DFT results

GGA-PBEsol gives Fe substituting for Rh in Hf2RhAl3 (R-3m) (1 in 4) a N(E) within ~0.4 eV of EF of 0.792 states/eV per atom, an electron spin polarization in an energy window around EF of -1.69 %, a total spin magnetic moment of the cell of 0.573 μ_B and a largest on-site spin moment of 0.942 μ_B.
GGA-PBEsol predicts that the neutral Zr vacancy in a sheet of ZrSeTe (36-atom cell, μi = μi(pure element)) has a formation energy E_f of 4.47 eV.
GAM predicts that TlMnAsI₆ (No. 149) (remark: doubtful: it includes the strain energy of another functional's geometry) has a formation enthalpy of -0.50 eV atom⁻¹.
HSE06 gives P substituting for Te (site 1 of 2) in Pd₁₃Te₃ (No. 227) (1 out of 6) (remark: doubtful: it includes the strain energy of another functional's geometry) a substitution energy E_sub of -0.59 eV.
r²SCAN predicts that CaGa₂SiN₄ (No. 121) has a CBM effective mass of 0.24 mₑ.
optB88-vdW gives a (100) film of V4N3 (about 8 Å thick, with Nb for the outermost V) a N(E) within ~0.2 eV of EF of 0.698 states/eV per atom.
r²SCAN+D3(BJ) predicts that a sheet of NiO₂ (No. 186) (2-layer slab) has a CBM effective mass of 0.88 mₑ.
optB86b-vdW gives the (0001) face of Ir₂In₃ (No. 164) (22.0 Å thick film) a N(E) within ~0.2 eV of EF of 0.558 states/eV per atom.
r²SCAN predicts that neutral Cd on the Sb site in RaCdSbF (No. 129) (periodic cell with 32 atoms) has an average nearest-neighbor outward relaxation at the defect site of -0.068 Å and a maximum atomic displacement in the host lattice of 0.076 Å.
HSE06 predicts that a neutral Ga interstitial in TiNbGaC (No. 186) (periodic cell with 32 atoms) has a N(E) within ~0.4 eV of EF of 0.285 states/eV per atom.
GGA-PBEsol gives Cu4LaSb3O4S2Se2 (I4mm) a formation enthalpy of -1.06 eV atom⁻¹.
GGA-PBEsol gives Zr₃PtRhPdAlIn₂ (No. 6) a transverse sound velocity vt of the polycrystalline aggregate of 2.697 km/s and a ΘD (elastic) of 340.5 K.
PET-OMat-S (machine-learned potential) gives Ta substituting for Zr in Hf₄ZrCu (No. 123) (1 out of 4) a substitution energy E_sub of 0.39 eV.
LDA gives Au₃Ag₂In₂ (No. 12) (remark: doubtful: it includes the strain energy of another functional's geometry) a formation enthalpy of -0.12 eV atom⁻¹.
PBEsol+D3(BJ) predicts that the (100) face of KP (No. 19) (15.0 Å thick film) (remark: doubtful: the gap is so narrow that the bands may be crossed or inverted) has a calculated smallest valence-to-conduction band gap at the same k-point of 0.075 eV.
r²SCAN predicts that LiAuHg4In2S8 (Pm) has a formation enthalpy of -0.51 eV atom⁻¹.